DFT results

* Ag2MnZrSe4 (Fmm2, orthorhombic): HSE (remark: doubtful) me* 0.93 m_e
* ZrSiC2 (P3m1, trigonal): GGA-PBEsol (remark: doubtful) me* 0.24 m_e
* Fr2TlInI6 (Fm-3m, cubic): r²SCAN me* 0.26 m_e
* Cu2Ga2Te3S (C2, monoclinic): r²SCAN me* 0.10 m_e
* AgBiSF2 (Cmcm): DFT-LDA me* 0.46 m_e
* SnGe2S6 (C2/c, monoclinic): GLLB-SC me* 0.51 m_e
* Cd6SSe2Te3 (Pm, monoclinic): GGA-PBEsol me* 0.05 m_e
* lithium gallium sulfide (P-4m2, tetragonal): MGGAC me* 0.29 m_e
* Pb3ZnSTe3 (R3m, rhombohedral): r²SCAN me* 1.02 m_e
* AlPS2Se2 (P1, triclinic): DFT-LDA me* 0.59 m_e
* ScAuO2 (P63/mmc), +1% biaxial strain in the (0001) plane: AM05 me* 0.60 m_e
* MgZn4O5 (I-4m2): PBEsol+U me* 0.25 m_e
* Cs3RbPd2Se4 (C2): GGA-PBEsol (remark: doubtful) me* 0.84 m_e
* Na2BiInS4 (P2/m, monoclinic): r²SCAN me* 0.27 m_e
* Al3As2Sb (P3m1, trigonal): DFT-LDA me* 0.19 m_e
* Na2Ca2AsP (P-4m2, tetragonal): DFT-LDA me* 0.24 m_e
* ZnGa4P4S (R3m, rhombohedral): HLE16 me* 0.22 m_e
* NaAgF2 (R-3m, rhombohedral): mTASK me* 1.42 m_e
* LaAlWO6 (P312, trigonal): LAK me* 1.28 m_e
* Sr2AgAuAsPO8 (Amm2, orthorhombic): HSE me* 0.41 m_e
* MgHgS2 (R3m, rhombohedral): N12 me* 0.15 m_e
* NaMg2Cd2P3 (R-3m): DFT-LDA (remark: doubtful) me* 0.32 m_e
* Na2CaZnF6 (Fm-3m, cubic): HSE me* 0.57 m_e
* NaIn2SbTe2 (I-4m2): LAK me* 0.10 m_e
* Hg3Zn3S5Se (P3m1, trigonal): r²SCAN me* 0.09 m_e
* Rb2PdClF2Br (Amm2, orthorhombic): GGA-PBEsol (remark: doubtful) me* 0.82 m_e
* Na3AuO (Pm-3m, cubic): GGA-PBEsol me* 0.23 m_e
* YTlSTe (R3m, rhombohedral): DFT-LDA me* 0.87 m_e
* InGa3AlAs5 (Imm2, orthorhombic): r²SCAN me* 0.06 m_e
* Be4SiC3N8 (C2, monoclinic): mBJ me* 1.31 m_e
* MgCd6Se6Te (R3m, rhombohedral): r²SCAN me* 0.11 m_e
* NaLi2Tl2Br5 (Cm): HSE me* 0.65 m_e